Simulation summary

Formula & Space group & Theory & Formation energy per atom [eV per atom] \\
\hline
Rb4Pd & P-3m1 & r2SCAN+rVV10 & 0.10 \\
MgZrN2 & R-3m & DFT (r2SCAN) & -1.61 \\
Ga2(CN2)3 & R-3c & hybrid DFT (HSE06) & 0.02 \\
orthorhombic W2MoReC4 & Amm2, No. 38 & DFT (PBEsol) & -0.19 \\
Fe4CoNi & P-3m1 & DFT (r2SCAN) & -0.10 \\
ScMo3O7(OH) & P63mc & r2SCAN+U & -2.15 \\
tetragonal SrRhGeH & P4/mmm, No. 123 & DFT (r2SCAN) & -0.77 \\
orthorhombic Sc18C2O6N9H & Pmmm, No. 47 & DFT (r2SCAN) & -2.34 \\
Rb5Li8Mg6H8F17 & Amm2 & r2SCAN+rVV10 & -2.48 \\
La5Sn3O & I4/mcm & r2SCAN+rVV10 & -1.45 \\
tetragonal CuAu2TaTe4 & P-42m, No. 111 & DFT (r2SCAN) & -0.28 \\
rhombohedral Al2Ti2GeO9 & R-3c, No. 167 & DFT (r2SCAN) & -2.91 \\